{"compound": "low-cristobalite SiO2 (101) facet terminated by single silanols at 4.9/nm²", "system": "C atom (in CH5InN; bonded to 3 H and In) of the adsorbed product of the step O-InMe2* + NH3 → O-InMe(NH2)* + CH4 (earlier: InMe3 binds at O-H and loses Me as CH4), adsorption density 0.61 nm⁻²", "method": "PBEsol ΔSCF on r²SCAN+rVV10 geometries", "remark": "not checked against measurements; the product may have lower forms", "core-level C 1s binding-energy shift (relative to C bonded to 3 H and In in gaseous InMe3) [eV]": 0.72}
{"compound": "bare m-HfO2(-111) surface", "system": "C atom (bonded to 3 H and N; C-N 1.43 Å) of intact adsorbed Ta(NMe2)5, adsorption density 0.76 nm⁻²", "method": "HSE06 ΔSCF on r²SCAN+rVV10 geometries", "remark": "not checked against measurements; partly dissociated, with a bond stretched by over 18%", "core-level C 1s binding-energy shift (relative to C bonded to 3 H and N in gaseous Ta(NMe2)5) [eV]": 0.24}